crystal	space group	system	theory	remark	result
hcp aluminum	P63/mmc	substitutional germanium (Ge_Al), 3.12% Ge doping	r²SCAN	-	lattice constant a 2.815 angstrom; c-axis lattice parameter 4.682 angstrom; mean distance between the dopant and its 12 nearest neighbours 2.842 angstrom; volume change per atom 0.488 %
α-zinc orthovanadate	-	arsenic replacing zinc (As_Zn) (site 1 of 2), 1/6 substitution	r²SCAN	-	lattice constant a 6.183 angstrom; cell parameter along the b axis 11.61 angstrom; c-axis lattice parameter 8.394 angstrom; mean distance between the dopant and its 6 nearest neighbours 2.209 angstrom; volume change per atom 4.564 %
La4PtSeS2	P2/m	nitrogen replacing sulfur (N_S) (site 1 of 2), 1/8 substitution	r²SCAN	-	lattice constant a 7.357 angstrom; cell parameter along the b axis 4.142 angstrom; c-axis lattice parameter 7.428 angstrom; mean distance between the dopant and its 6 nearest neighbours 2.726 angstrom; volume change per atom -1.843 %
TiNb2Sb	P42/mmc	Pb substituting for Sb, 1 in 8	r²SCAN	-	lattice constant a 5.259 angstrom; c-axis lattice parameter 5.282 angstrom; mean distance between the dopant and its 12 nearest neighbours 2.984 angstrom; volume change per atom 0.561 %
BaZrGeO5	C2/c	-	r²SCAN	-	lattice constant a 7.157 angstrom; cell parameter along the b axis 9.602 angstrom; c-axis lattice parameter 7.638 angstrom
Ti2W2C3	R3m	hafnium replacing titanium (Hf_Ti) (3-fold site), 1/8 substitution	r²SCAN	-	lattice constant a 3.065 angstrom; c-axis lattice parameter 29.75 angstrom; mean distance between the dopant and its 3 nearest neighbours 2.175 angstrom; volume change per atom 1.486 %
ScFe6Sn6	P6/mmm	zinc replacing tin (Zn_Sn) (site 3 of 3), 1/18 substitution	GGA-PBEsol	-	lattice constant a 5.257 angstrom; c-axis lattice parameter 8.736 angstrom; mean distance between the dopant and its 8 nearest neighbours 2.731 angstrom; volume change per atom -1.011 %
Ca2Rh2As	P-1	-	r²SCAN	-	lattice constant a 5.612 angstrom; cell parameter along the b axis 5.613 angstrom; c-axis lattice parameter 7.586 angstrom
MnFe6Pt2Ni	P4mm	cobalt replacing iron (Co_Fe) (next to 8 Fe and 4 Ni), 3.33% Co doping	GGA-PBEsol	doubtful	lattice constant a 2.667 angstrom; c-axis lattice parameter 16.70 angstrom; mean distance between the dopant and its 12 nearest neighbours 2.503 angstrom; volume change per atom -0.096 %
Ni4Si	I4/m	Zn substituting for Ni, 4.17% Zn	r²SCAN	-	lattice constant a 5.446 angstrom; c-axis lattice parameter 3.548 angstrom; mean distance between the dopant and its 12 nearest neighbours 2.488 angstrom; volume change per atom 0.939 %
In3AsSb2	C2/m	tellurium replacing antimony (Te_Sb) (next to 5 In and 1 Sb), 1/8 substitution	r²SCAN	-	lattice constant a 6.125 angstrom; cell parameter along the b axis 5.995 angstrom; c-axis lattice parameter 17.82 angstrom; mean distance between the dopant and its 6 nearest neighbours 3.089 angstrom; volume change per atom 0.227 %
In7Sn3	P63mc	-	GGA-PBEsol	-	lattice constant a 10.25 angstrom; c-axis lattice parameter 5.876 angstrom
V4MnAl	P4/mmm	niobium replacing vanadium (Nb_V) (next to 4 Al, 1 Mn and 9 V), 1/16 substitution	r²SCAN	-	lattice constant a 2.987 angstrom; c-axis lattice parameter 8.906 angstrom; mean distance between the dopant and its 14 nearest neighbours 2.818 angstrom; volume change per atom 1.681 %
Cu2ZnGeS2Te2	Fmm2	silicon replacing germanium (Si_Ge), 1/4 substitution	r²SCAN	-	lattice constant a 7.907 angstrom; cell parameter along the b axis 8.081 angstrom; c-axis lattice parameter 11.26 angstrom; mean distance between the dopant and its 4 nearest neighbours 2.357 angstrom; volume change per atom -0.674 %
MgV2O4	I41/amd	tellurium replacing vanadium (Te_V), 1/8 substitution	r²SCAN	-	lattice constant a 5.985 angstrom; c-axis lattice parameter 8.619 angstrom; mean distance between the dopant and its 6 nearest neighbours 2.149 angstrom; volume change per atom 4.878 %
Hf2Au8Zn	Immm	-	r²SCAN	-	lattice constant a 4.721 angstrom; cell parameter along the b axis 6.596 angstrom; c-axis lattice parameter 12.73 angstrom; density ρ 16.73 g/cm3; ⟨d_NN⟩ 2.702 angstrom; shortest interatomic distance 2.538 angstrom
IrRh7	Fm-3m	cobalt replacing iridium (Co_Ir), 1/4 substitution	GGA-PBEsol	-	lattice constant a 7.554 angstrom; mean distance between the dopant and its 12 nearest neighbours 2.658 angstrom; volume change per atom -0.701 %
Sr3CoC3N3	P63/m	-	HSE	-	lattice constant a 8.661 angstrom; c-axis lattice parameter 5.401 angstrom
ordered Hf0.5Zr0.5S0.75Se1.25	P1	-	r²SCAN+D3(BJ)	-	lattice constant a 3.723 angstrom; cell parameter along the b axis 6.451 angstrom; c-axis lattice parameter 12.71 angstrom
Ba5Nb4O15	P-3m1	ruthenium replacing niobium (Ru_Nb) (6-fold site), 1/4 substitution	r²SCAN	-	lattice constant a 5.783 angstrom; c-axis lattice parameter 11.78 angstrom; mean distance between the dopant and its 6 nearest neighbours 1.980 angstrom; volume change per atom -1.286 %
TaMoFe4	F-43m	rhenium replacing molybdenum (Re_Mo), 1/4 substitution	r²SCAN	-	lattice constant a 6.815 angstrom; mean distance between the dopant and its 16 nearest neighbours 2.848 angstrom; volume change per atom -0.315 %
ordered HfSe1.8Te0.2	P3m1	bromine replacing selenium (Br_Se) (site 1 of 9), 1/27 substitution	r²SCAN+D3(BJ)	-	lattice constant a 3.765 angstrom; c-axis lattice parameter 31.43 angstrom; mean distance between the dopant and its 3 nearest neighbours 2.829 angstrom; volume change per atom -0.082 %
V3Pd2	I4/mmm	titanium replacing vanadium (Ti_V) (13-fold site), 1/15 substitution	r²SCAN	-	lattice constant a 2.991 angstrom; c-axis lattice parameter 15.67 angstrom; mean distance between the dopant and its 13 nearest neighbours 2.768 angstrom; volume change per atom 0.890 %
Fe3O4	Amm2	Ga substituting for Fe (site 1 of 2), 1 in 18	r²SCAN	-	lattice constant a 9.862 angstrom; cell parameter along the b axis 2.779 angstrom; c-axis lattice parameter 9.816 angstrom; mean distance between the dopant and its 6 nearest neighbours 2.066 angstrom; volume change per atom -0.008 %